Crystal; Space group; Theory; Remark; Volume [Å³/atom]
CsRb₂Ir₃S₆; Cm; DFT (PBEsol); -; 21.1
NbSnSSe₃; P3m1; rVV10; doubtful: it relaxed to a cell whose proportions differ from the given one's by over 8%; 24.2